Simulation summary

Task: estimate the DFT (PBEsol) result for Cu6S4SeTe in P3m1.
Answer: incompressibility 87 GPa

Q: What does EAM (force field) give for rhombohedral Cu<sub>4</sub>Ni in R-3m, #166?
A: The incompressibility is 135 GPa.

When Ag (Fm-3m) is measured, the bulk modulus is 105 GPa (adiabatic).
Task: estimate the DFT (PBE) result for face-centered cubic silver.
Answer: incompressibility 91 GPa

Task: estimate the PET-OMat-S (machine-learned potential) result for tetragonal Co<sub>3</sub>FeMnNi<sub>3</sub> in P-4m2, #115.
Answer: incompressibility 168 GPa

Q: What does DFT-LDA give for trigonal Hg<sub>3</sub>S<sub>2</sub>Se in P3m1, #156?
A: The incompressibility is 67 GPa.

Task: estimate the SevenNet-0 (machine-learned potential) result for Nb7Cu6 in R-3m.
Answer: incompressibility 169 GPa

When Cu (Fm-3m) is measured, the bulk modulus is 137 GPa (300 K).
Q: What does TPSS give for Cu in Fm-3m?
A: The incompressibility is 168 GPa.

Q: What does DFT (PBEsol) give for GaAl3Sb4 in Amm2?
A: The incompressibility is 53 GPa.